{"compound": "YSc2GaN4", "space_group": "P2/m", "method": "PET-MAD-S 1.6+D3(BJ) (machine-learned potential)", "volume [Å³/atom]": 12}